DFT results

## beta-trisilicon tetranitride, Si antisite on the N site paired with the N vacancy, on the N site with 3 Si neighbours at a mean 1.73 Å and the N site with 3 Si neighbours at a mean 1.74 Å, net spin 0 μB at charge 0 and 1 μB at charge -1, in a metastable form at charge -1
HISS results
remark: one charge is never the lowest (negative U); such values missed their lab check
0 K emission peak width (FWHM) for capture of a CBM electron by the 0 charge state: 0.53 eV
0 K emission peak width (FWHM) for capture of a VBM hole by the -1 charge state: 0.54 eV

## O at the Σ5 (210)[001] symmetric tilt grain boundary in fcc Ir, interstitial, 1.21 solute atoms per nm²
r2SCAN + Landauer transport results
remark: this method missed its lab check on pure metals' clean boundaries; may not be converged
solute-induced increase in specific grain boundary resistance: 0.072 fΩ m²
resistance-area product: 0.530 fΩ m²
mean electron reflectivity: 52.1 %
Landauer–Büttiker conductance per unit area: 0.9829 ×10¹⁵ S/m²

## S at the coincidence interface of Rh(111) with Ti(0001), one solute atom per 1.00 nm², matched at 16:13 surface cells, rotated by 13.9°, Ti strained by 1.6% and 1.6%
RPBE results
remark: the same calculation in r2SCAN missed its lab check; an idealized interface, with no sites tried inside the Ti; a lower, rearranged form isn't counted; the conductor would break within itself first
effect of solute on work of separation, per solute atom, Rice-Wang (positive = cohesion-enhancing, negative = embrittling), Rh-side fracture surface carrying the solute: -2.23 eV

## amorphous Ta2O5 with 4.7 OH per nm², bis(ethylcyclopentadienyl)ruthenium adsorbed on a full inhibitor layer of trimethoxy(propyl)silane (bound by Si(nPr)(OMe)3 + H* → SiC5H13O2* + CH4O; 1.6 per nm²), 1.27 nm² cell
rev-vdW-DF2//r2SCAN+rVV10 results
remark: not checked against measurements; one patch of a glass that a learned potential made; the slab has a lower form
molecular E_ads, negative for exothermic adsorption: -0.85 eV

## amorphous phase of In-Ga-Zn-O with 1:1:2 cation stoichiometry, Ga atom (with a share of the trapped electrons; neighbours O at 1.88, 1.88 and 1.93 Å; nearest metal Ga at 2.68 Å; 1.57 Å from the defect) at an O vacancy (charge 0; the missing O was bonded to 2 Ga and 1 Zn; nearest metals Ga at 1.6 Å, Ga at 1.6 Å, Zn at 2.4 Å, Zn at 3.2 Å and Zn at 3.6 Å)
LAK on r2SCAN geometries results
remark: such values missed their lab check; a learned potential made the glass
⁷¹Ga quadrupole coupling constant (C_Q): -16.4 MHz
electric-field-gradient (EFG) asymmetry η: 0.73

## Pca2₁ HfO₂ with 12.5% Sm on cation sites, compensated by vacancies on 3.12% of O sites, stress-free, one quasi-random Hf28Sm4O62 cell, uniform polarization reversal with oxygen crossing the cation planes, through Pbcm
r2SCAN+rVV10 results
remark: not checked against measurements
transition-state energy for polarization switching, relative to the initial polar state: 176.5 meV per formula unit
relative energy of the reversed state (initial state = 0, dopants not redistributed): 27.9 meV per formula unit
½ΔP on switching, c-axis component: 69.1 μC cm⁻²

## surface-bound MoBr₄ on silicon-terminated tetragonal MoSi₂(112)
detailed balance with unit sticking on optB88-vdW//rev-vdW-DF2 results
remark: the same calculation in rev-vdW-DF2 missed its lab check on binding energies
log₁₀ of the desorption rate coefficient in s⁻¹ at 200 °C: -12.8
log₁₀ of the desorption rate coefficient in s⁻¹ at 300 °C: -7.5
log₁₀ of the desorption rate coefficient in s⁻¹ at 400 °C: -3.8

## Rh(CH₂CHCH₂)₂(CH₂CCH₂) adsorbate on Si-terminated RhSi(011) with the MnP structure (lattice axes b < a < c)
rev-vdW-DF2 results
shortest Rh-Si distance (adsorbate Rh, surface Si): 2.31 Å
shortest adsorbate-surface Rh-Rh bond length: 2.76 Å
shortest C-Si distance (adsorbate C, surface Si): 1.91 Å
shortest C-Rh distance (adsorbate C, surface Rh): 2.39 Å
max. Rh-C bond length (adsorbate): 2.38 Å
longest intra-adsorbate C-C bond length: 1.51 Å

## InGaZnO₄ (indium gallium zinc oxide) in P2/m, #10, N at an interstitial site, Ga and Zn ordered in rows, charge +1, spin 1, about Cs symmetry, nucleus: Ga with 5 O at 1.87 to 2.11 Å, 2.59 Å from the atom with the most spin
HSE06 results
remark: this charge is never the stable one; the isotropic part lacks core polarization
⁶⁹Ga isotropic hyperfine coupling: 16.7 MHz
⁶⁹Ga anisotropic hyperfine parameter b (A∥ = a + 2b): 2.13 MHz

## rutile TiO2 with 2 Al for Ti and 1 O vacancy in 8 formula units, lowest arrangement found, (001) film clamped to the lattice of RuO2, space group Cm, the ideal rutile cell's axes a ≤ b
PBEsol results
remark: not checked against measurements
cell parameter a: 4.467 Å
unit-cell dimension b: 4.467 Å
c lattice parameter: 2.986 Å
cell volume divided by the number of formula units: 29.77 Å3
max. cell-angle deviation from 90°: 1.9 deg

## Hf(OEt)4 adsorbed on amorphous Al2O3 with 7.2 OH per nm², coverage 0.45 per nm², intact
r2SCAN+rVV10 results
remark: one small patch, and a learned potential made the glass; the surface is metastable, as it has a lower form; a bond of the surface opens
deformation energy of the surface: 1.30 eV
adsorbate contribution to the deformation energy: 2.14 eV
interaction energy (E_int) of the distorted fragments, adsorbate and surface: -6.29 eV
nonlocal correlation contribution to the adsorption energy (dispersion): -0.79 eV

## HfSiO₄ (hafnium orthosilicate) in I4₁/amd, #141, Y at the Hf position, with the pure elements as reservoirs
rev-vdW-DF2 with HSE06 band edges results
remark: not checked against measurements
formation energy ΔEf with the Fermi level at the center of the bandgap: 0.29 eV
favored charge state for the Fermi level at the gap center: -1 e

## gas-phase dissociative electron attachment e⁻ + HfEt(NMe2)3 → HfEt(NMe2)2⁻ + NMe2
r2SCAN-D4//ωB97X-D3(BJ) results
remark: not checked against measurements
thermodynamic threshold (T = 0 K): 3.81 eV

## rutile SnO2 in P42/mnm, vacancy of Sn, charge -2, spin 1, about Ci symmetry, nucleus: Sn with 6 O at 2.04 to 2.07 Å, 3.96 Å from the atom with the most spin, mean of 2 alike
HSE06 results
remark: this charge is never the stable one
Voronoi spin population of the atom: 0.000 electrons

## single aluminum atom substituted into the rhodium lattice 3.7 Å beneath the (100) face
RPBE on rescaled rev-vdW-DF2 geometries results
remark: the same calculation in rev-vdW-DF2 missed its lab check on pure metals
E_f(Al_Rh) with respect to solid Al and Rh: -1.69 eV

## single Cu atom on Se-deficient freestanding monolayer 1H-WSe₂, two neighbouring Se atoms removed from the top surface, where it lands from above, in a periodic sheet of 79 atoms
HSE06+rVV10 on r2SCAN+rVV10 geometries results
HOMO level, with the atom-side vacuum level as zero: -4.95 eV
lowest unoccupied eigenvalue aligned to the electrostatic vacuum potential on the atom's side: -4.09 eV